DFT results

When CdZn4Se5 in I-4m2 is calculated with optB88-vdW (remark: doubtful: it includes the strain energy of another functional's geometry), the formation enthalpy is -0.68 eV/atom.

We ran optB86b-vdW on monoclinic InGa2Al3As4Sb2 in Cm, No. 8 (remark: doubtful: it includes the strain energy of another functional's geometry) and found that its formation enthalpy is -0.25 eV/atom.